Computed values

r2SCAN+rVV10 predicts that LiRuSbZn(221) [F4̄3m] has a surface energy per unit area of 1.0 J/m².
r2SCAN+U predicts that HO₅TiV(110) [P2₁/c] has a surface energy per unit area of 0.6 J/m².
DFT-r2SCAN predicts that Nb₆O₁₁Si₂(001) [C2/m] has a surface energy per unit area of 1.1 J/m².
DFT-r2SCAN predicts that Ca₂₄Mg₇O₃₂Pt(112̄) [C2/m] has a surface energy per unit area of 1.3 J/m².